Crystal	Method	Remark	Result
film of Rb$_2$Te(111) [Fm-3m] on SrMg$_2$N$_2$(0001) [P-3m1]	r²SCAN+rVV10	-	work of separation 0.301 J/m2; minimum atom–atom distance between film and substrate 3.08 Å; interface dipole -1.49 eV
P3121 BeF2(10-11) on Fm-3m CsF(100)	r²SCAN+rVV10 with HSE06 band edges	-	valence band offset of BeF$_2$ with respect to CsF -4.05 eV; conduction band offset of BeF$_2$ with respect to CsF -0.326 eV
film of HfMo$_2$(110) [Fd-3m] on YAlO$_3$(001) [Pnma]	r²SCAN+rVV10	-	minimum atom–atom distance between film and substrate 2.01 Å; interface dipole 0.700 eV
film of Pt$_3$Ge(101) [I4/mcm] on BeO(0001)A [P6$_3$mc]	r²SCAN+rVV10	-	minimum atom–atom distance between film and substrate 2.26 Å; interface dipole 1.42 eV
MoSSe on Mo0.25W0.75Se2	r²SCAN+rVV10 with HSE06 band edges	this method failed a lab check: barrier for holes	valence band offset of Mo$_{0.25}$W$_{0.75}$Se$_2$ with respect to MoSSe 0.253 eV
bilayer with PtTeSe on top of ZrS$_2$	HSE06 with r²SCAN's spin-orbit shift	-	theoretical E$_g$(ZrS$_2$) 1.98 eV; theoretical E$_g$(PtTeSe) 1.13 eV
film of HfO$_2$(001) [P4$_2$/nmc] on GaAs(100) [F-43m]	r²SCAN+rVV10	-	work of separation 0.512 J/m2; minimum atom–atom distance between film and substrate 1.98 Å; interface dipole -0.424 eV
amorphous Al$_2$O$_3$–Sb$_3$Ta interface	r²SCAN with HSE06 band edges	a learned potential made the glass; doubtful	p-type SBH 3.65 eV
film of Y$_2$BiO$_2$(001) [I4/mmm] on ZnS(100) [F-43m]	r²SCAN+rVV10	this method failed a lab check: work of separation	work of separation 2.51 J/m2
GaN covered by amorphous Al$_{0.5}$Hf$_{0.5}$O$_{1.07}$N$_{0.46}$	r²SCAN with hybrid band edges	a learned potential made the glass; this method failed a lab check: barrier for electrons	CBO (Al$_{0.5}$Hf$_{0.5}$O$_{1.07}$N$_{0.46}$ relative to GaN) 1.47 eV
film of BaO(100) [Fm-3m] on YN(100) [Fm-3m]	r²SCAN+rVV10	-	work of separation 0.534 J/m2; minimum atom–atom distance between film and substrate 2.28 Å; interface dipole -1.25 eV
Fm-3m NaF(100) on Fm-3m Li2Te(110), fit 4	r²SCAN+rVV10 with HSE06 band edges	-	valence band offset of NaF with respect to Li$_2$Te -5.15 eV; conduction band offset of NaF with respect to Li$_2$Te 0.763 eV